Simulation summary

Crystal & Space group & System & Method & Remark & Result \\
\hline
NaCuSe & Cmme & +2% biaxial strain in the (001) plane, other dimensions held & r2SCAN & doubtful: it relaxed to a cell whose proportions differ from the given one's by over 8% & median optical transition energy 5.249 eV; strain energy 3.654 meV per atom; half-trace of the in-plane stress tensor (compression negative) 1.152 GPa \\
PoBiBr & P3m1 & +3% uniaxial strain along [11-20] & HSE06+BSE & - & median optical transition energy 2.982 eV \\
CaZrNb$_2$O$_8$ & I-4m2 & +4.5% shear strain between [110] and [001] & r2SCAN & - & median optical transition energy 8.105 eV; strain energy 2.156 meV per atom; shear stress 1.139 GPa \\
MgSb$_2$O$_6$ & C2/m & - & r2SCAN & - & median optical transition energy 9.530 eV \\